Computed values

r2SCAN+rVV10 gives C<sub>13</sub>H<sub>12</sub>BF<sub>2</sub>N<sub>3</sub> in P-1 an electron density of states mass of 5.4 m_e, an effective density of conduction states at 300 K of 3.1e+20 per cm³, a distance to the next conduction band of 0.10 eV, a hole mass of 5.3 m_e, a hole density of states mass of 6.8 m_e and an effective density of valence states at 300 K of 4.4e+20 per cm³.
DFT (r2SCAN) predicts that In<sub>3</sub>ZnPt<sub>2</sub>Ca<sub>2</sub> in Cm has a states at Fermi level with spin-orbit coupling of 0.41 per eV per atom.
DFT (r2SCAN) gives Y5SiSe4 in I4/m (remark: metallic, and in good metals electrons carry most of the heat) a bulk over shear modulus of 1.66, a longitudinal sound speed of 5.13 km/s, a transverse sound speed of 2.97 km/s, a mean sound speed of 3.29 km/s, a Debye temperature of 339 K and a minimum lattice thermal conductivity of 0.73 W/(m K).
r2SCAN+rVV10 predicts that ZnGaSb2 in I-42d has a states at the Fermi level per eV per atom of its element (Zn 3d) of 0.036, a states at the Fermi level per eV per atom of its element (Ga 4s) of 0.015, a states at the Fermi level per eV per atom of its element (Ga 4p) of 0.18, a states at the Fermi level per eV per atom of its element (Sb 5s) of 0.015 and a states at the Fermi level per eV per atom of its element (Sb 5p) of 0.87.